Simulation summary

KAs$_{4}$O$_{6}$Br in P6/mmm by DFT (r2SCAN) → calculated electronic band gap 3.53 eV
V-Cr compound VCr in Pm$\bar{3}$m, on the lattice of VMo by WC → magnetization M 0.05 μB/atom
barium lithium silver phosphide Ba$_{4}$LiAg$_{3}$P$_{4}$ in Imm2 by DFT (PBEsol) → polycrystalline shear modulus in the Voigt-Reuss-Hill approximation 35.25 GPa, Young's modulus (Voigt–Reuss–Hill average) 87.06 GPa, highest Γ-point phonon frequency of the simulation cell 382.7 cm^-1, formation energy referenced to the P63/mmc phases of BaAgP and BaLiP -0.102 meV/atom, Poisson's ratio ν$_{H}$ in the Hill approximation 0.235, longitudinal wave speed c$_{L}$ in a polycrystal 4.271 km s⁻¹
copper cadmium iodide Cu$_{2}$CdI$_{4}$ in I$\bar{4}$2m by DFT-LDA → volume 29.8 A^3/atom
scandium aluminum nitride ScAl$_{2}$N$_{3}$ in P$\bar{6}$m2, +0.75% uniaxial strain along [1-100] by AM05 → calculated electronic band gap 2.36 eV
LaLuNb2O8 in Cm, -1% biaxial strain in the (001) plane by DFT (r2SCAN) → lowest zone-center optical phonon frequency (negative if imaginary) 70.14 cm^-1, one-third of the trace of the high-frequency dielectric tensor 4.836, static refractive index n(0) averaged over directions 2.199
rhombohedral ZnIn2S4 in R3m by DD-RSH-CAM → calculated minimum direct energy gap 1.525 eV; vs observed: band gap = 2.86 eV (300 K, direct, allowed, optical)
yttrium silicide Y$_{2}$Si in I4/mcm by DFT (r2SCAN) → ρ$_{0}$ × λ (∥ c) 14.51 10⁻¹⁶ Ω m²
Cd2Ge2AsP3 in C2, -2% uniaxial strain along [100] by DFT (r2SCAN) → lowest zone-center optical phonon frequency (negative if imaginary) 57.78 cm^-1
calcium aluminum oxide Ca$_{3}$AlO in Pm$\bar{3}$m, -0.5% uniaxial strain along [110] by DFT (r2SCAN) (remark: doubtful: the k-mesh, or the interpolation on it, may be too coarse) → strain energy 0.168 meV/atom, tension-positive uniaxial stress -0.477 GPa
SnIrF6 in R-3 by hybrid DFT (HSE06) (remark: doubtful: it relaxed to a cell whose proportions differ from the given one's by over 8%) → volume 15.8 A^3/atom
InB4P2Sb3 in R3m, at 4 GPa by DFT (PBEsol) → lowest zone-center optical phonon frequency (negative if imaginary) 43.84 cm^-1
V6CN2 in P312 by DFT (PBEsol) → lowest zone-center optical phonon frequency (negative if imaginary) 205.1 cm^-1, ab-plane electron-phonon resistivity at room temperature 31.93 μΩ cm, phonon contribution to the c-axis resistivity at room temperature 23.16 μΩ cm, λ 0.335, average distance an electron travels between collisions at room temperature 4.835 nm
VInSbF$_{6}$ in P3, +2% biaxial strain in the (0001) plane by SCAN+rVV10 → magnetization M 0.33 μB/atom
Sr-Mg-Zn compound SrMgZn$_{4}$ in P6/mmm by DFT (r2SCAN) → electronic density of states near the Fermi level (within about 0.2 eV) 0.351 states/eV per atom, intraband plasma frequency ω$_{p}$ (isotropic average) 5.705 eV, intraband plasma frequency ω$_{p}$ (E ∥ ab) 6.821 eV, Drude ħω_p (c-axis component) 2.138 eV, bulk resistivity × MFP, directional mean 14.33 10⁻¹⁶ Ω m², ρλ figure of merit for basal-plane transport 10.34 10⁻¹⁶ Ω m²
hafnium molybdenum selenide HfMo$_{4}$Se$_{10}$ in P$\bar{3}$m1 by optB88-vdW → electronic density of states near the Fermi level (within about 0.4 eV) 0.607 states/eV per atom